First-principles data

## amorphous SiO$_{2}$ surface bearing 4.1 OH per square nanometer, etch step (*O)SiF3 + H2S(g) → *OH + SiF3(SH)(g) (H2S breaking the last Si-O back bond; once the site has reacted with 2 HF), Si site with initial Si-F bond lengths of 1.56, 1.57 and 1.57 Å and Si-O of 1.60 Å, cleavage of the 1.60 Å bond, 1.45 nm² surface cell
RPBE//r²SCAN+rVV10 results
remark: not checked against measurements; one patch of a glass that a learned potential made; one site of one small amorphous model; the surface is metastable, as it has a lower form
energy of adsorption before reaction (negative = favourable): -0.11 eV
ΣE(isolated products) − ΣE(isolated reactants): 0.46 eV
net energy change from separated reactants to separated products at the best site located: 0.32 eV
relative energy of the adsorbed product state (separated reactants = 0): 0.59 eV

## clean Si(001)-2x1, reaction SiH2Cl2(g) → SiH2Cl* + Cl* (dissociative adsorption; the two halves go to the two atoms of one dimer) at whichever two nearby dimer atoms give the lowest path (bare Si and bare Si), 2.36 nm² surface cell
r²SCAN+rVV10 results
remark: not checked against measurements
ΔE$_{ads}$ before reaction (negative if bound): -0.46 eV
E$_{rxn}$ (product vs. separated reactants): -2.32 eV
ΔE$_{rxn}$ from the separated reactants to the product, at the most favourable site found: -2.38 eV